Calculations on a free-standing (101) film of 4 cation layers cut from anatase (I41/amd) TiO2 (in-plane lattice relaxed, with areas as cut, bare) with HSE06 on r2SCAN+rVV10 geometries (remark: not checked against measurements; these methods wrongly put other TiO2 phases below rutile) yield an energy difference ΔE relative to the bulk tetragonal rutile (P42/mnm) phase of 79.2 meV per cation and a bulk energy of the corresponding polymorph with respect to rutile (P42/mnm) of -91.7 meV per cation.